First-principles data

1. KAuI3 (I4/mmm): r2SCAN+rVV10 ΔHf -0.69 eV per atom
2. Rb2MgI4 (I4/mmm): HSEsol ΔHf -1.43 eV per atom
3. MgFeMo2O8 (P1): r2SCAN+U ΔHf -2.13 eV per atom
4. ZrTiBr (P-3m1): rev-vdW-DF2 ΔHf -0.53 eV per atom
5. CsMoBr3 (P-6m2): r2SCAN+rVV10 ΔHf -1.08 eV per atom
6. Ba2Mg4Cd13 (R3m): r²SCAN ΔHf -0.24 eV per atom
7. Mn3Fe (P63/mmc): GGA-PBE ΔHf 0.05 eV per atom
8. MgBeTe2 (Pna21): r2SCAN+rVV10 ΔHf -0.71 eV per atom
9. Na2Be2AsP (P4mm): HSEsol ΔHf -0.50 eV per atom
10. Mn3Fe2F12 (R-3): r2SCAN+U ΔHf -2.76 eV per atom
11. KAs2BrCl6 (Cmcm): r2SCAN+rVV10 ΔHf -1.08 eV per atom
12. Zn2MnO3 (P31m): r2SCAN+U ΔHf -1.79 eV per atom
13. LaCoAlCmO6 (R3): r2SCAN+U ΔHf -3.05 eV per atom
14. Na2Zn2TeO6 (C2221): r²SCAN ΔHf -1.59 eV per atom
15. KNaMgTe2 (P-1): GGA-PBE ΔHf -0.98 eV per atom
16. HBr3 (P-1): r2SCAN+rVV10 ΔHf -0.12 eV per atom